First-principles data

In5N2Sb3 [Immm, #71] | SevenNet-0 (machine-learned potential) | min. optical phonon freq. at Γ (imag. as negative) -287.0 cm-1